Relaxed structures from a DFT study of these cases:
- a regular Si-Si bond with added F near the interface of SiO2 on Si0.75Ge0.25(001) strained to Si
- a regular Si-Si bond near the interface of SiO2 on Si0.75Ge0.25(001) strained to Si

They can include metastable forms and reference structures, such as a clean host or a free molecule. Learned potentials proposed many of the starting structures, and made any amorphous part.

A periodic cell (FGe20H6O69Si113, charge +1), relaxed in r2SCAN:
209
Lattice="10.8886 0 0 0 10.8886 0 0.5327 0.1803 30.2467" pbc="T T T"
O 8.32 2.707 0.246
O 2.808 8.191 0.155
Si 4.394 4.115 0.637
Si 1.65 7.098 0.595
Si 3.929 9.314 0.626
Si 1.275 1.272 0.711
Si 9.132 9.101 0.739
Si 7.241 1.566 0.76
Si 9.439 3.773 0.829
Si 7.444 7.372 0.751
Si 2.802 5.411 1.847
Si 5.572 8.196 1.936
Si 2.82 0.033 1.968
Si 8.314 5.519 1.958
Si 0.085 8.2 1.961
Si 5.673 2.768 2.052
Si 8.28 10.845 2.09
Si 0.037 2.601 2.175
Si 4.205 1.397 3.32
Si 1.489 4.064 3.314
Si 4.195 6.77 3.255
Si 1.46 9.549 3.338
Si 6.992 4.149 3.392
Si 9.689 6.801 3.368
Si 6.84 9.544 3.401
Si 9.602 1.272 3.514
Si 2.859 8.165 4.647
Si 2.86 2.748 4.702
Ge 5.523 5.44 4.74
Si 8.284 8.179 4.701
Si 8.299 2.75 4.774
Ge 0.125 5.402 4.752
Ge 0.112 10.815 4.835
Ge 5.494 10.901 4.782
Si 4.173 4.065 6.142
Ge 1.522 6.824 6.118
Ge 6.933 6.835 6.141
Si 4.141 9.491 6.135
Ge 1.504 1.388 6.15
Ge 6.916 1.401 6.165
Si 9.647 4.053 6.175
Si 9.597 9.469 6.179
Si 5.527 2.745 7.535
Si 2.85 5.428 7.525
Si 8.288 5.422 7.519
Si 10.988 8.142 7.517
Si 5.529 8.184 7.525
Si 2.828 10.859 7.527
Si 8.276 10.876 7.531
Si 10.996 2.719 7.556
Si 4.169 1.369 8.863
Si 9.611 1.36 8.907
Si 1.493 4.065 8.894
Si 6.919 4.074 8.884
Si 4.189 6.801 8.891
Si 9.638 6.788 8.877
Si 1.461 9.492 8.878
Si 6.905 9.529 8.888
Si 8.28 8.155 10.217
Si 2.865 2.728 10.26
Si 8.256 2.734 10.274
Ge 5.551 5.422 10.292
Ge 10.988 5.408 10.277
Si 2.831 8.154 10.253
Ge 10.969 10.84 10.274
Ge 5.512 10.903 10.263
Ge 1.507 1.352 11.647
Si 4.164 9.508 11.633
Si 9.578 9.468 11.644
Ge 6.856 1.419 11.715
Si 4.193 4.05 11.698
Si 9.598 4.069 11.668
Ge 1.504 6.78 11.704
Ge 6.957 6.821 11.691
Si 10.974 2.708 12.972
Si 10.92 8.112 13.023
Si 5.548 8.218 13.005
Si 2.835 10.823 13.044
Si 8.196 10.818 12.981
Si 2.898 5.395 13.103
Si 8.3 5.427 13.103
Si 5.487 2.772 13.193
Si 9.573 1.306 14.224
Si 1.417 9.439 14.331
Si 1.454 4.009 14.365
Si 4.263 6.874 14.395
Si 6.882 9.518 14.438
Si 4.153 1.259 14.486
Si 6.939 4.151 14.537
Si 9.633 6.799 14.498
Si 10.944 10.861 15.558
Si 8.358 2.663 15.697
Si 2.802 8.154 15.707
Si 2.56 2.448 15.768
Ge 11.066 5.399 15.816
Si 8.354 8.297 15.812
Ge 5.862 5.877 15.902
Ge 5.581 10.894 15.927
F 4.046 3.622 16.134
O 1.108 1.187 16.167
Si 9.992 3.681 17.032
Si 1.786 6.574 17.106
Si 3.944 9.604 17.11
Si 9.496 9.857 17.121
Si 7.295 1.192 17.157
Si 4.36 4.824 17.275
O 2.283 2.705 17.424
Si 0.747 2.133 17.543
O 2.967 5.542 17.632
Ge 7.025 7.312 17.551
O 8.392 10.959 17.665
H 2.991 10.548 17.768
O 6.804 2.085 18.433
H 9.535 4.06 18.375
O 1.113 7.227 18.432
O 10.056 9.033 18.424
O 5.002 4.042 18.509
Si 5.346 8.617 18.643
O 0.333 1.152 18.745
Si 6.354 3.441 19.189
O 7.538 4.552 19.196
O 9.61 6.48 19.212
Si 10.664 7.724 19.186
Si 8.031 6.098 19.437
O 5.905 9.925 19.471
O 4.786 7.551 19.767
Si 10.962 1.245 20.36
O 9.377 1.217 20.734
O 5.927 3.072 20.678
O 11.089 8.183 20.671
O 0.749 2.637 20.787
O 7.791 6.382 21.024
Si 5.653 10.438 20.997
O 0.751 10.807 20.996
O 4.647 0.804 21.1
O 3.315 3.029 21.224
Si 4.585 7.678 21.385
Si 4.743 2.365 21.524
O 1.614 5 21.598
Si 10.971 9.472 21.645
O 7.074 10.925 21.559
Si 1.82 3.383 21.748
O 3.055 7.294 21.725
O 4.983 9.197 21.802
Si 8.623 0.293 21.858
O 9.39 9.756 21.873
O 5.527 6.651 22.186
Si 7.031 6.132 22.448
Si 2.339 6.096 22.55
O 7.021 4.569 22.893
O 0.811 9.188 23.044
O 5.207 2.571 23.057
O 1.516 2.823 23.227
O 8.741 1.013 23.287
O 3.473 5.263 23.348
O 1.331 6.703 23.644
O 7.673 7.006 23.643
Si 6.223 3.54 23.876
H 1.942 3.211 23.999
Si 0.664 8.065 24.201
O 10.01 7.756 24.468
Si 8.091 1.225 24.748
O 7.215 2.588 24.719
O 5.358 4.428 24.914
Si 3.913 5.142 24.893
Si 8.582 7.243 24.965
O 7.185 10.811 25.135
O 2.753 4.2 25.532
O 1.351 8.584 25.546
O 4.006 6.601 25.566
O 9.32 1.43 25.772
O 8.724 5.831 25.759
O 7.977 8.396 25.934
O 5.448 8.829 25.936
H 2.789 10.606 26.053
Si 6.882 9.573 26.153
O 0.748 2.702 26.371
Si 4.537 7.682 26.654
Si 2.134 9.448 26.67
Si 2.022 3.58 26.836
Si 10.155 2.247 26.883
O 9.353 3.621 27.22
Si 8.957 5.198 27.234
O 3.261 8.443 27.3
O 3.091 2.632 27.584
O 6.911 10.209 27.646
O 5.259 4.167 27.656
O 1.607 4.808 27.79
O 5.393 6.847 27.757
O 1.084 9.974 27.785
O 10.159 6.045 27.946
O 5.347 1.461 27.973
O 10.359 1.216 28.122
O 7.583 5.359 28.061
Si 4.544 2.833 28.256
Si 6.001 5.456 28.331
Si 6.136 0.25 28.72
Si 0.569 5.543 28.784
Si 11.014 10.78 28.807
O 9.898 9.76 29.409
O 1.374 6.743 29.508
O 5.092 10.204 29.536
H 7.693 7.319 29.564
O 7.204 0.951 29.701
O 4.401 3.126 29.845
O 10.921 4.457 29.848
O 5.745 5.377 29.938
H 2.328 2.399 29.969
O 0.95 0.332 30.123

A periodic cell (FGe20H6O69Si113, charge +2, net moment 1 μB), relaxed in r2SCAN:
209
Lattice="10.8886 0 0 0 10.8886 0 0.5327 0.1803 30.2467" pbc="T T T"
O 2.818 8.194 0.15
O 8.331 2.707 0.245
Si 4.403 4.12 0.635
Si 1.658 7.103 0.59
Si 3.941 9.316 0.615
Si 1.28 1.278 0.706
Si 7.452 7.373 0.749
Si 9.14 9.1 0.739
Si 7.252 1.565 0.755
Si 9.446 3.776 0.827
Si 2.812 5.417 1.843
Si 5.581 8.199 1.931
Si 2.83 0.036 1.956
Si 5.684 2.769 2.046
Si 8.322 5.521 1.955
Si 0.095 8.203 1.959
Si 8.292 10.847 2.088
Si 0.049 2.609 2.173
Si 4.215 1.398 3.31
Si 1.499 4.07 3.309
Si 4.205 6.773 3.251
Si 1.474 9.553 3.332
Si 7.003 4.148 3.388
Si 9.7 6.802 3.362
Si 6.85 9.546 3.394
Si 9.616 1.275 3.51
Si 2.871 8.168 4.642
Si 2.872 2.751 4.691
Ge 0.134 5.405 4.746
Ge 5.534 5.441 4.732
Si 8.294 8.181 4.692
Si 8.312 2.752 4.769
Ge 0.126 10.817 4.831
Ge 5.503 10.903 4.773
Ge 1.521 1.391 6.143
Si 4.185 4.065 6.132
Ge 1.531 6.825 6.111
Ge 6.945 6.836 6.133
Si 4.154 9.493 6.13
Ge 6.926 1.401 6.155
Si 9.66 4.056 6.17
Si 9.607 9.469 6.17
Si 5.535 2.742 7.524
Si 11.013 2.723 7.548
Si 2.863 5.43 7.513
Si 8.299 5.426 7.512
Si 10.996 8.142 7.509
Si 5.543 8.187 7.518
Si 2.842 10.861 7.522
Si 8.286 10.874 7.522
Si 4.188 1.362 8.861
Si 9.627 1.359 8.889
Si 1.514 4.067 8.886
Si 6.925 4.074 8.867
Si 4.198 6.805 8.878
Si 9.647 6.791 8.874
Si 1.47 9.492 8.867
Si 6.922 9.525 8.885
Si 8.267 2.733 10.244
Si 2.84 8.158 10.241
Si 8.292 8.155 10.223
Si 2.884 2.724 10.252
Ge 5.562 5.427 10.274
Ge 11.009 5.414 10.265
Ge 10.974 10.835 10.262
Ge 5.533 10.896 10.267
Ge 1.518 1.343 11.633
Si 9.602 4.073 11.629
Si 4.178 9.494 11.63
Ge 6.897 1.413 11.705
Si 4.212 4.053 11.682
Ge 1.512 6.796 11.7
Ge 6.957 6.82 11.686
Si 9.592 9.473 11.65
Si 10.954 2.691 12.93
Si 10.941 8.135 13.039
Si 5.541 8.193 13.021
Si 2.845 10.814 13.038
Si 8.222 10.816 13.003
Si 2.915 5.405 13.078
Si 8.318 5.427 13.073
Si 5.546 2.796 13.161
Si 9.619 1.294 14.258
Si 1.407 4.044 14.289
Si 4.239 1.253 14.423
Si 4.28 6.82 14.427
Si 1.455 9.434 14.378
Si 6.877 9.512 14.431
Si 6.998 4.146 14.53
Si 9.618 6.813 14.476
Si 2.465 2.327 15.485
Si 10.977 10.852 15.619
Si 8.391 2.647 15.718
Si 2.833 8.11 15.742
Ge 11.049 5.419 15.796
Si 8.313 8.269 15.815
Ge 5.917 5.832 15.864
Ge 5.577 10.877 15.934
F 4.038 3.934 16.015
O 1.215 1.264 16.225
Si 10 3.724 17.06
Si 1.728 6.581 17.135
Si 3.932 9.605 17.127
Si 9.463 9.841 17.146
Si 7.281 1.187 17.155
O 2.454 2.837 17.382
Si 3.573 4.117 17.55
Si 0.808 2.234 17.582
Ge 6.952 7.283 17.559
H 2.959 10.553 17.749
O 8.38 10.963 17.67
O 2.8 5.474 17.781
O 6.755 2.056 18.431
O 4.831 3.849 18.449
H 9.578 4.059 18.429
O 1.032 7.261 18.423
O 9.984 9.041 18.47
Si 5.314 8.62 18.671
O 0.498 1.237 18.782
Si 6.262 3.412 19.15
O 7.397 4.565 19.074
O 9.545 6.464 19.196
Si 10.589 7.718 19.212
Si 7.96 6.081 19.416
O 5.91 9.925 19.472
O 4.764 7.566 19.801
Si 11 1.256 20.397
O 9.403 1.216 20.695
O 5.882 3.12 20.663
O 11.036 8.16 20.692
O 0.741 2.651 20.868
O 7.743 6.308 21.004
Si 5.659 10.46 20.994
O 0.758 10.785 20.984
O 4.646 0.825 21.066
O 3.296 3.038 21.208
Si 4.583 7.705 21.424
Si 4.728 2.377 21.529
O 7.079 10.973 21.529
O 1.62 5.018 21.628
Si 10.956 9.464 21.657
Si 8.629 0.321 21.843
Si 1.827 3.407 21.809
O 3.053 7.322 21.761
O 4.992 9.229 21.814
O 9.38 9.777 21.874
O 5.53 6.683 22.218
Si 7.021 6.116 22.461
Si 2.346 6.116 22.586
O 6.995 4.557 22.903
O 0.805 9.186 23.046
O 5.194 2.565 23.055
O 8.747 1.054 23.261
O 1.57 2.839 23.285
O 3.485 5.27 23.36
O 7.715 6.991 23.62
O 1.339 6.714 23.681
Si 6.21 3.526 23.894
H 1.974 3.244 24.064
Si 0.669 8.081 24.226
O 10.019 7.77 24.494
Si 8.103 1.223 24.739
O 7.203 2.57 24.723
O 5.348 4.41 24.932
Si 3.913 5.145 24.913
Si 8.591 7.233 24.967
O 7.215 10.792 25.105
O 2.742 4.207 25.535
O 4.015 6.604 25.577
O 1.367 8.624 25.55
O 9.335 1.434 25.754
O 8.729 5.819 25.753
O 7.965 8.377 25.929
O 5.447 8.839 25.93
Si 6.888 9.572 26.142
H 2.817 10.629 26.084
O 0.754 2.701 26.382
Si 4.546 7.691 26.662
Si 2.153 9.469 26.688
Si 2.026 3.579 26.849
Si 10.157 2.244 26.882
O 9.35 3.614 27.218
Si 8.963 5.193 27.233
O 3.27 8.448 27.309
O 3.105 2.632 27.58
O 6.923 10.224 27.627
O 5.264 4.179 27.66
O 1.623 4.808 27.804
O 5.409 6.858 27.761
O 1.1 9.985 27.802
O 10.171 6.041 27.934
O 5.364 1.472 27.974
O 10.35 1.208 28.118
O 7.593 5.364 28.062
Si 4.556 2.84 28.257
Si 6.012 5.465 28.335
Si 6.15 0.254 28.712
Si 0.576 5.548 28.784
Si 11.013 10.782 28.813
O 9.902 9.753 29.408
O 1.376 6.752 29.507
O 5.107 10.202 29.525
H 7.702 7.322 29.561
O 7.22 0.945 29.699
O 4.406 3.131 29.847
O 10.926 4.465 29.849
O 5.756 5.384 29.942
H 2.331 2.394 29.954
O 0.931 0.343 30.137

A periodic cell (FGe20H6O69Si113, charge +3), relaxed in r2SCAN:
209
Lattice="10.8886 0 0 0 10.8886 0 0.5327 0.1803 30.2467" pbc="T T T"
O 2.816 8.196 0.152
O 8.336 2.704 0.25
Si 4.4 4.121 0.619
Si 1.654 7.106 0.574
Si 3.941 9.319 0.601
Si 1.273 1.274 0.687
Si 7.252 1.564 0.741
Si 7.446 7.367 0.734
Si 9.132 9.097 0.719
Si 9.451 3.778 0.818
Si 2.811 5.419 1.844
Si 5.581 8.199 1.926
Si 2.827 0.039 1.95
Si 5.68 2.769 2.043
Si 8.317 5.521 1.955
Si 0.088 8.208 1.958
Si 8.293 10.844 2.086
Si 0.061 2.613 2.167
Si 4.203 6.778 3.241
Si 4.213 1.398 3.301
Si 1.501 4.074 3.306
Si 1.473 9.555 3.32
Si 6.998 4.148 3.378
Si 9.697 6.803 3.356
Si 6.85 9.545 3.388
Si 9.617 1.281 3.493
Si 2.868 8.172 4.648
Si 2.872 2.751 4.694
Ge 0.135 5.409 4.747
Ge 5.532 5.449 4.734
Si 8.293 8.181 4.696
Si 8.31 2.754 4.771
Ge 0.123 10.821 4.829
Ge 5.503 10.905 4.771
Ge 1.522 1.39 6.14
Si 4.185 4.069 6.128
Ge 1.53 6.827 6.11
Ge 6.945 6.836 6.133
Si 4.156 9.497 6.127
Ge 6.926 1.4 6.151
Si 9.661 4.06 6.166
Si 9.607 9.472 6.166
Si 5.538 2.748 7.521
Si 11.014 2.725 7.549
Si 2.861 5.432 7.519
Si 8.302 5.427 7.516
Si 10.997 8.146 7.512
Si 5.543 8.188 7.52
Si 2.843 10.862 7.526
Si 8.286 10.877 7.526
Si 4.192 1.368 8.858
Si 9.631 1.36 8.889
Si 1.514 4.065 8.888
Si 6.929 4.073 8.866
Si 4.199 6.808 8.88
Si 9.651 6.793 8.875
Si 1.472 9.493 8.868
Si 6.925 9.524 8.885
Si 8.272 2.732 10.247
Si 2.839 8.16 10.245
Si 8.296 8.157 10.227
Si 2.885 2.723 10.255
Ge 5.567 5.428 10.272
Ge 11.009 5.416 10.273
Ge 10.979 10.837 10.266
Ge 5.537 10.901 10.26
Ge 1.515 1.35 11.638
Si 9.6 4.072 11.632
Si 4.172 9.512 11.626
Ge 6.9 1.412 11.705
Si 4.212 4.059 11.676
Ge 1.511 6.802 11.704
Ge 6.956 6.824 11.685
Si 9.596 9.477 11.654
Si 10.956 2.7 12.938
Si 10.942 8.141 13.048
Si 5.544 8.215 13.003
Si 2.843 10.827 13.049
Si 8.228 10.821 13.008
Si 2.915 5.405 13.074
Si 8.319 5.437 13.08
Si 5.544 2.796 13.151
Si 9.632 1.291 14.265
Si 1.419 4.046 14.298
Si 4.25 1.264 14.432
Si 4.28 6.836 14.403
Si 1.466 9.43 14.387
Si 6.879 9.513 14.427
Si 7.018 4.112 14.522
Si 9.628 6.808 14.486
Si 2.467 2.32 15.489
Si 10.981 10.84 15.628
Si 8.412 2.636 15.736
Ge 11.063 5.417 15.808
Ge 6.012 5.899 15.76
Si 2.842 8.1 15.753
Si 8.287 8.236 15.813
Ge 5.583 10.875 15.93
F 4.084 4.066 16.051
O 1.224 1.261 16.23
Si 10.018 3.723 17.075
Si 3.934 9.611 17.122
Si 7.277 1.183 17.159
Si 1.732 6.579 17.157
Si 9.444 9.823 17.156
O 2.482 2.841 17.367
Si 0.826 2.229 17.593
Si 3.576 4.133 17.577
Ge 6.925 7.251 17.595
H 2.956 10.559 17.735
O 8.368 10.952 17.668
O 2.788 5.478 17.834
O 6.74 2.05 18.428
H 9.597 4.056 18.444
O 1.025 7.286 18.42
O 4.853 3.884 18.455
O 9.956 9.032 18.483
Si 5.292 8.625 18.683
O 0.517 1.225 18.785
O 7.421 4.541 19.088
Si 6.268 3.405 19.164
O 9.549 6.455 19.198
Si 10.583 7.718 19.226
Si 7.973 6.056 19.438
O 5.902 9.923 19.475
O 4.738 7.568 19.801
Si 11.008 1.249 20.402
O 9.409 1.208 20.689
O 5.883 3.106 20.671
O 11.031 8.159 20.703
O 0.744 2.65 20.862
O 7.753 6.298 21.018
Si 5.66 10.455 21.004
O 0.764 10.78 20.992
O 4.643 0.816 21.078
O 3.297 3.036 21.2
Si 4.573 7.7 21.43
Si 4.723 2.369 21.538
O 7.084 10.968 21.522
O 1.618 5.016 21.627
Si 10.96 9.463 21.672
Si 8.632 0.322 21.843
Si 1.828 3.405 21.806
O 3.044 7.324 21.769
O 4.999 9.219 21.82
O 9.385 9.78 21.889
O 5.523 6.664 22.201
Si 7.012 6.106 22.469
Si 2.341 6.112 22.59
O 6.992 4.547 22.907
O 5.184 2.563 23.064
O 0.81 9.18 23.058
O 8.742 1.068 23.255
O 1.574 2.831 23.28
O 3.484 5.266 23.358
O 7.688 6.99 23.63
O 1.336 6.704 23.69
Si 6.205 3.521 23.901
H 1.975 3.236 24.059
Si 0.661 8.069 24.232
O 10.006 7.757 24.475
Si 8.101 1.223 24.735
O 7.195 2.566 24.733
O 5.347 4.413 24.937
Si 3.912 5.145 24.91
Si 8.582 7.228 24.965
O 7.219 10.786 25.096
O 2.741 4.206 25.533
O 4.01 6.604 25.575
O 1.339 8.603 25.572
O 8.721 5.812 25.75
O 9.332 1.43 25.754
O 7.967 8.372 25.935
O 5.447 8.839 25.924
Si 6.89 9.568 26.132
H 2.797 10.619 26.056
O 0.749 2.702 26.379
Si 4.545 7.694 26.655
Si 2.146 9.463 26.681
Si 2.022 3.578 26.841
Si 10.154 2.244 26.877
O 9.347 3.612 27.225
Si 8.958 5.19 27.228
O 3.271 8.454 27.306
O 3.099 2.63 27.578
O 6.923 10.224 27.62
O 5.258 4.182 27.66
O 1.623 4.806 27.802
O 5.405 6.863 27.759
O 1.112 9.99 27.812
O 10.164 6.041 27.931
O 5.363 1.476 27.972
O 10.35 1.211 28.119
O 7.591 5.362 28.065
Si 4.549 2.841 28.249
Si 6.009 5.468 28.325
Si 6.15 0.256 28.697
Si 0.573 5.551 28.77
Si 11.009 10.782 28.805
O 9.894 9.748 29.395
O 1.372 6.757 29.498
H 7.693 7.314 29.549
O 5.108 10.206 29.518
O 7.22 0.943 29.693
O 4.396 3.131 29.844
O 10.928 4.476 29.85
H 2.321 2.376 29.921
O 5.753 5.388 29.938
O 0.904 0.335 30.152

A periodic cell (FGe20H6O69Si113, charge +3), relaxed in r2SCAN:
209
Lattice="10.8886 0 0 0 10.8886 0 0.5327 0.1803 30.2467" pbc="T T T"
O 2.814 8.206 0.149
O 8.332 2.711 0.254
Si 1.263 1.251 0.634
Si 4.384 4.095 0.589
Si 1.658 7.108 0.553
Si 3.941 9.327 0.586
Si 7.252 1.563 0.723
Si 7.433 7.36 0.714
Si 9.127 9.079 0.691
Si 9.447 3.781 0.824
Si 2.812 5.415 1.829
Si 2.82 0.047 1.935
Si 0.08 8.203 1.945
Si 5.579 8.2 1.917
Si 5.661 2.753 2.028
Si 8.3 5.524 1.952
Si 0.074 2.6 2.144
Si 8.3 10.836 2.067
Si 4.193 6.783 3.213
Si 4.203 1.398 3.289
Si 1.498 4.076 3.282
Si 6.975 4.146 3.347
Si 9.688 6.806 3.341
Si 1.461 9.56 3.287
Si 6.849 9.552 3.367
Si 9.616 1.284 3.461
Si 2.86 8.178 4.633
Si 2.869 2.763 4.692
Ge 0.133 5.415 4.734
Ge 5.524 5.46 4.718
Si 8.29 8.19 4.693
Si 8.3 2.76 4.75
Ge 0.119 10.821 4.814
Ge 5.503 10.915 4.762
Ge 1.505 1.399 6.108
Ge 6.921 1.414 6.135
Si 4.185 4.09 6.114
Si 9.652 4.067 6.135
Ge 1.522 6.839 6.091
Ge 6.932 6.844 6.105
Si 4.147 9.51 6.099
Si 9.602 9.487 6.154
Si 11.002 2.733 7.531
Si 5.543 2.772 7.527
Si 8.293 5.438 7.495
Si 2.861 5.457 7.518
Si 5.531 8.202 7.501
Si 11.001 8.164 7.513
Si 2.835 10.881 7.508
Si 8.283 10.898 7.525
Si 4.171 1.397 8.829
Si 9.635 6.803 8.84
Si 9.628 1.383 8.882
Si 1.505 4.078 8.851
Si 6.94 4.101 8.869
Si 4.194 6.846 8.872
Si 1.469 9.529 8.858
Si 6.902 9.544 8.852
Si 2.868 2.751 10.246
Ge 10.991 5.414 10.235
Si 8.281 8.177 10.19
Ge 5.509 10.921 10.235
Si 8.294 2.763 10.271
Ge 5.56 5.46 10.27
Si 2.844 8.216 10.255
Ge 10.988 10.882 10.279
Ge 1.494 6.809 11.622
Si 9.579 9.489 11.608
Ge 1.525 1.391 11.658
Ge 6.866 1.433 11.65
Si 4.199 4.088 11.654
Si 9.66 4.073 11.671
Ge 6.966 6.856 11.663
Si 4.15 9.592 11.657
Si 8.213 10.862 12.941
Si 11.038 2.734 13.046
Si 2.859 5.433 13.027
Si 8.335 5.452 13.046
Si 10.936 8.13 12.965
Si 5.547 8.262 12.976
Si 5.515 2.791 13.115
Si 2.847 10.932 13.126
Si 9.592 1.299 14.224
Si 4.193 6.918 14.29
Si 1.393 9.463 14.29
Si 1.541 4.077 14.417
Si 6.992 4.117 14.412
Si 9.674 6.798 14.434
Si 6.839 9.607 14.393
Si 4.167 1.464 14.543
Si 10.884 10.786 15.59
Si 8.383 2.676 15.668
Ge 5.693 5.671 15.682
Si 2.777 8.189 15.664
Si 8.371 8.323 15.67
Ge 11.082 5.44 15.83
Ge 5.572 0.114 15.916
Si 3.019 3.002 15.97
O 1.033 0.985 16.24
Ge 6.6 7.501 16.919
Si 10.047 3.654 16.993
Si 3.858 9.731 17.018
Si 4.206 4.632 17.114
Si 1.813 6.622 17.12
Si 9.422 9.81 17.139
Si 7.315 1.247 17.174
Si 0.789 2.034 17.46
O 2.299 2.652 17.454
O 3.038 5.663 17.631
H 2.898 10.658 17.673
O 8.353 10.951 17.654
H 9.526 4.03 18.317
O 6.899 2.186 18.438
O 5.069 4.095 18.376
O 1.122 7.294 18.421
O 9.945 8.95 18.423
Si 5.205 8.684 18.544
O 11.207 1.169 18.74
Si 6.364 3.537 19.168
O 7.523 4.699 19.233
Si 10.674 7.723 19.215
O 9.693 6.411 19.297
O 5.929 9.913 19.337
F 7.354 7.243 19.42
O 4.684 7.596 19.627
Si 8.248 5.993 19.889
Si 10.992 1.287 20.351
O 5.902 3.149 20.645
O 9.412 1.271 20.738
O 11.11 8.235 20.673
O 0.775 2.686 20.752
Si 5.718 10.428 20.88
O 4.699 0.787 20.951
O 0.777 10.854 21.019
O 3.331 2.983 21.234
Si 4.7 7.647 21.268
O 7.124 10.947 21.423
Si 4.769 2.325 21.47
O 8.258 5.962 21.483
O 1.71 5.023 21.573
Si 1.846 3.399 21.73
O 3.2 7.287 21.729
O 5.121 9.157 21.695
Si 10.994 9.519 21.662
Si 8.643 0.335 21.83
O 5.757 6.587 21.875
O 9.414 9.802 21.886
Si 2.439 6.107 22.529
Si 7.077 6.003 22.61
O 5.242 2.397 23.013
O 6.883 4.494 23.123
O 0.803 9.19 23.07
O 1.491 2.862 23.206
O 8.679 1.054 23.265
O 3.58 5.28 23.335
O 1.418 6.716 23.613
O 7.503 6.975 23.825
H 1.834 3.298 23.994
Si 6.111 3.362 23.981
Si 0.645 8.017 24.174
O 9.985 7.636 24.366
Si 8.085 1.159 24.757
O 7.12 2.452 24.845
Si 3.867 5.081 24.904
O 5.149 4.123 25.028
Si 8.59 7.186 25.01
O 7.266 10.687 25.115
O 2.567 4.296 25.484
O 4.102 6.514 25.596
O 1.248 8.503 25.581
O 9.328 1.393 25.766
O 8.759 5.758 25.771
O 5.517 8.762 25.95
O 8.076 8.334 26.04
H 2.743 10.527 25.952
Si 6.951 9.499 26.17
O 0.734 2.668 26.401
Si 2.116 9.385 26.623
Si 4.575 7.64 26.655
Si 2 3.574 26.81
Si 10.142 2.205 26.887
Si 8.98 5.154 27.249
O 3.271 8.403 27.244
O 9.344 3.57 27.275
O 3.154 2.65 27.459
O 6.944 10.193 27.646
O 5.331 4.173 27.676
O 5.408 6.853 27.819
O 1.135 9.949 27.795
O 1.647 4.744 27.861
O 10.194 6.013 27.932
O 5.374 1.466 27.96
O 10.351 1.168 28.128
O 7.63 5.376 28.105
Si 4.569 2.843 28.199
Si 6.046 5.465 28.35
Si 6.157 0.248 28.681
Si 0.595 5.535 28.776
Si 11.022 10.732 28.779
O 9.902 9.698 29.367
O 1.392 6.761 29.477
H 7.677 7.32 29.529
O 5.105 10.215 29.512
O 7.223 0.942 29.683
H 2.288 2.328 29.834
O 4.355 3.135 29.798
O 10.94 4.5 29.889
O 5.782 5.364 29.965
O 0.904 0.276 30.146
